{"formula": "one He atom on free-standing graphene with a divacancy whose 4 rim atoms each carry one H", "xc": "transition-state theory on r2SCAN+rVV10", "remark": "not checked against measurements; rough, by a factor of ten or more; no tunnelling", "log10(rate/s⁻¹) for single-pore barrier crossing from the gas (p = 1 bar, T = 25 °C)": -27.2, "log10(prefactor/s⁻¹) for single-pore barrier crossing from the gas (p = 1 bar, T = 25 °C)": 5.7, "log10(rate/s⁻¹) for single-pore barrier crossing from the gas (p = 1 bar, T = 400 °C)": -8.3, "log10(prefactor/s⁻¹) for single-pore barrier crossing from the gas (p = 1 bar, T = 400 °C)": 6.3}
{"formula": "adsorbed CH3N(CH2)CH2 on Al-terminated Ni2Al3(10-11)", "xc": "rev-vdW-DF2", "adsorbate net charge from Bader charge analysis [e]": -1.53, "ΔWF on adsorption, 1.21 nm² per adsorbate [eV]": -0.36, "highest unscaled harmonic adsorbate frequency ω_max [1/cm]": 3013}
{"formula": "p(2×2) asymmetric-dimer model of clean Si(100)", "case": "one impact of a neutral 25 eV Ar atom, incident at 75° from the normal, on a line that passes 0.90 Å from Si at the top and 1.96 Å from Si 0.7 Å below the top, slab at 0 K", "xc": "PBEsol on r2SCAN geometries", "remark": "not checked against measurements; one trajectory, not a mean; too near zero to tell its sign", "permanent energy change of the relaxed substrate and any sputtered or scattered species at rest, referenced to the unbombarded substrate and free projectile [eV]": 0.11}
{"formula": "adsorbate-free hexagonal-phase La2O3(0001)", "case": "ordered monolayer of the thiol C6H6S (R-SH → RS* + H*, R = phenyl, H* on a surface anion), 2.99 molecules/nm², 2 per cell", "xc": "rev-vdW-DF2", "remark": "not checked against measurements; includes a rearrangement of the surface", "per-molecule reaction energy ΔE_r (from the uncoated surface and gaseous reactant, ΔE_r < 0 favorable) [eV]": -1.53, "grafting energy per unit area from the vapour onto the ungrafted surface (negative = favourable) [eV/nm²]": -4.6}